crystal  space group  system  method  remark  result
SiGeN2O  P21, #4  -  MACE-MPA-0 (machine-learned potential)  -  shear modulus (Hill average) 69.01 GPa; Young's modulus (Hill average) 165.6 GPa; energy of mixing from Si2N2O and Ge2N2O in the Cmc21 structure 0.818 meV/atom; Poisson's ratio (Hill average) 0.199; longitudinal speed of sound in a polycrystal 7.113 km/s; transverse speed of sound in a polycrystal 4.359 km/s
SnGeSi2O8  Cmmm, #65  neutral oxygen vacancy defect (Vac_O) (next to 1 Ge and 2 Si), 24 atoms per supercell, pure elements as reference  PBE  -  defect formation energy 3.97 eV
Cd2MgS3 (11-20)  P3m1, #156  4.1 Å slab  PBEsol  -  surface energy 0.42 J/m²
pyrite-type copper disulphide (001)  -  5.7 Å slab  r2SCAN+D3(BJ)  -  density of states within about 0.2 eV of the Fermi level 0.796 states/eV per atom
ZnInAlO4  Imma  neutral Zn vacancy, 28-atom cell, from the pure elements  PBEsol  -  defect formation energy 6.07 eV
indium monoarsenide (InAs)  -  slab cut parallel to the (110) plane, around 9 angstroms thick, outermost arsenic swapped out for antimony  PBE  -  theoretical smallest direct gap 0.647 eV
WMoS3Se  P3m1, #156  neutral antisite sulfur on the molybdenum sublattice (S_Mo), supercell of 24 atoms  PBE+D3(BJ)  doubtful  net spin moment of the cell 0.129 μB; largest spin moment on one atom 0.019 μB
Hf3W3BiSb  R3, #146  -  AM05  -  density of states within about 0.4 eV of the Fermi level 0.584 states/eV per atom
Te5Se (100)  C2, #5  5.9 Å slab  LDA  -  ionization potential 5.45 eV
Sc2BiSbSe4Te2  Cm, #8  two-dimensional (2D) nanosheet, 1-layer slab  HSE06  -  theoretical smallest direct gap 1.922 eV
Li4PH (001)  I41/a, #88  9.0 Å slab  r²SCAN  -  surface energy 0.73 J/m²
W2MoGeSi5  Cm  (010) surface, 6.8 Å film  PBE  -  density of states within about 0.2 eV of the Fermi level 0.698 states/eV per atom